Within optB88-vdW//r²SCAN+rVV10, the reaction O-H* + Hf(MeCp)2Me2 → O-Hf(MeCp)2Me* + CH4 (Hf(MeCp)2Me2 = dimethylbis(methylcyclopentadienyl)hafnium) at a full inhibitor layer of acetylacetone (enol) (bound by Hacac + OH* → C5H7O2* + H2O; 3.3 per nm²) on a-HfO2 (6.7 OH/nm²) (simulation cell cross-section 1.19 nm²) (remark: not checked against measurements; from a constrained structure, not a true saddle; one patch of a glass that a learned potential made) is found to have a transition-state energy (relative to the separated reactants) of 2.72 eV, an activation barrier (from the adsorbed state) of 3.68 eV and a shift of the transition-state energy by the inhibitor (inhibited less uninhibited surface, each at its best site) of 3.31 eV.
Within rev-vdW-DF2//r²SCAN+rVV10, the reaction Mo(PhEt)2 → Mo(PhEt)* + PhEt (with further changes of bonds; Mo(PhEt)2 = bis(ethylbenzene)molybdenum) on a-SiO2 in the dried state (surface concentration of free OH: 1.4/nm²) with Si sites that are strained and exposed (simulation cell cross-section 1.45 nm²) (remark: not checked against measurements; one patch of a glass that a learned potential made; the slab has a lower form) is found to have a reaction energy (from the separated reactants to the separated products, with the surface annealed) of -0.17 eV.
MoF6 adsorbed on a full inhibitor layer of butanal (bound by butanal → C4H7O* + ½ H2; 4.0 per nm²), less one molecule per cell, on clean (110) facet of W (simulation cell cross-section 1.48 nm²) was studied in transition-state theory on rev-vdW-DF2//r²SCAN+rVV10 (remark: not checked against measurements; with estimated vibrations), where its Arrhenius activation energy of molecular desorption (400 °C) equals 2.44 eV, its log10 of the rate constant of molecular desorption in s⁻¹ (250 °C) equals -7.0, its log10 of the rate constant of molecular desorption in s⁻¹ (400 °C) equals -1.7 and its log10 of the rate constant of molecular desorption in s⁻¹ (550 °C) equals 1.6.
Within HSE06-D3(BJ)//r²SCAN+rVV10, the reaction Ru(tmm)(CO)3 → Ru(tmm)(CO)2* + CO (Ru(tmm)(CO)3 = tricarbonyl(trimethylenemethane)ruthenium) at a full inhibitor layer of acetic acid (bound by AcOH + OH* → C2H3O2* + H2O; 4.1 per nm²), less one molecule per cell, on amorphous MoO3 with an OH density of 4.1 nm⁻², as a model of native Mo oxide (simulation cell cross-section 1.46 nm²) (remark: not checked against measurements; a structure isn't fully relaxed; from a constrained structure, not a true saddle; one patch of a glass that a learned potential made; the reference layer relaxed to a lower form) is found to have a shift of the transition-state energy by the inhibitor (inhibited less uninhibited surface, each at its best site) of 0.20 eV.
Within optB88-vdW//r²SCAN+rVV10, the reaction Ru(dmbd)(CO)3 → Ru(dmbd)(CO)2* + CO* (Ru(dmbd)(CO)3 = tricarbonyl(2,3-dimethylbutadiene)ruthenium) on Ru(0001) slab carrying a complete H adlayer in the fcc hollows (simulation cell cross-section 1.01 nm²) (remark: not checked against measurements) is found to have a reaction energy (from the separated reactants to the adsorbed products) of -0.33 eV.
Tetrakis(dimethylamido)hafnium adsorbed on a full inhibitor layer of 3-hexyne (bound by hexyne + H* → C6H11*; 3.1 per nm²) on TiN(111), with a full layer of O in the places of the next N, and H on one O in three (1.62 nm² cell) was studied in rev-vdW-DF2//r²SCAN+rVV10 (remark: not checked against measurements), where its molecular adsorption energy (negative if bound) equals -0.60 eV.
Within r²SCAN+rVV10, the reaction SiH2(NEt2)2 → C8H21N2Si* + H* (by C-H scission; SiH2(NEt2)2 = bis(diethylamino)silane) at a full inhibitor layer of aniline (bound by aniline → C6H6N* + ½ H2; 5.4 per nm²), less one molecule per cell, on clean (111) facet of Cu (simulation cell cross-section 1.48 nm²) is found to have a Bader charge of the reacting Cu atom at the transition state of 0.19 e, a Bader charge of the reacting C atom at the transition state of -0.18 e and a Bader charge of the reacting H atom at the transition state of -0.13 e.
The reaction MoO2Cl2 → MoO2Cl* + Cl* at a full inhibitor layer of (dimethylamino)trimethylsilane (bound by SiMe3(NMe2) → SiC3H9* + C2H6N*; 1.1 per nm²) on molybdenum (110) surface with an ordered (2×1) oxygen adlayer in three-fold hollows at half-monolayer coverage (simulation cell cross-section 1.82 nm²) was studied in r²SCAN+rVV10 (remark: not checked against measurements; the inhibitors move aside, over an unknown barrier), where its reaction energy (from the separated reactants to the adsorbed products) equals -2.58 eV.
Within transition-state theory on rev-vdW-DF2//r²SCAN+rVV10, the reaction O-H* + HfCl4 → O-HfCl3* + HCl on Si0.5Ge0.5(100) with OH on each dimer's Si and H on its Ge, on alternate sides of the row (surface cell area 1.22 nm², p = 10 Pa) (remark: not checked against measurements; one random arrangement of the alloy) is found to have a Arrhenius activation energy of desorption of the gaseous product (250 °C) of 0.35 eV and a log10 of the rate constant of desorption of the gaseous product in s⁻¹ (250 °C) of 12.2.
Within HSE06-D3(BJ)//r²SCAN+rVV10, the reaction GeCl4 → GeCl3* + Cl* (opening one of the surface's Si-Si bonds) on Si(110), with one H on each top Si atom (1.25 nm² cell) (remark: not checked against measurements) is found to have a reaction energy (from the separated reactants to the adsorbed products) of 0.35 eV.
Tris(acetylacetonato)iridium adsorbed on a-Si3N4 slab terminated by NH2 (4.3 nm⁻²) and NH (4.3 nm⁻²) (simulation cell cross-section 2.33 nm²) was studied in transition-state theory on r²SCAN+rVV10 (remark: not checked against measurements; one patch of a glass that a learned potential made; the slab has a lower form), where its Arrhenius activation energy of molecular desorption (250 °C) equals 0.96 eV, its log10 of the prefactor of molecular desorption in s⁻¹ (250 °C) equals 19.2, its log10 of the rate constant of molecular desorption in s⁻¹ (150 °C) equals 7.7, its log10 of the rate constant of molecular desorption in s⁻¹ (250 °C) equals 10.0, its log10 of the rate constant of molecular desorption in s⁻¹ (350 °C) equals 11.4 and its log10 of the rate constant of molecular desorption in s⁻¹ (450 °C) equals 12.5.
Within transition-state theory on optB88-vdW//r²SCAN+rVV10, bis(ethylcyclopentadienyl)ruthenium adsorbed on a full inhibitor layer of bis(dimethylamino)dimethylsilane (bound by SiMe2(NMe2)2 → SiC6H17N2* + ½ H2; 0.7 per nm²) on clean (0001) facet of Co (surface cell area 1.47 nm², p = 10 Pa) (remark: not checked against measurements; with estimated vibrations) is found to have a log10 of the equilibrium fractional coverage by the intact molecule, ignoring reactions (250 °C) of -3.8.
The reaction O-H* + ZnEt2 → O-ZnEt* + C2H6 (ZnEt2 = diethylzinc) at a full inhibitor layer of aniline (bound by aniline + OH* → C6H6N* + H2O; 4.5 per nm²), less one molecule per cell, on a-Al2O3 (7.2 OH/nm²) (surface cell area 1.11 nm², p = 10 Pa) was studied in transition-state theory on r²SCAN+rVV10 (remark: not checked against measurements; crowded by its periodic images; one patch of a glass that a learned potential made; the slab has a lower form; with estimated vibrations), where its Arrhenius activation energy of the reaction from the adsorbed state (250 °C) equals 0.74 eV, its log10 of the prefactor of the reaction from the adsorbed state in s⁻¹ (250 °C) equals 10.8 and its log10 of the rate constant of the reaction from the adsorbed state in s⁻¹ (250 °C) equals 3.7.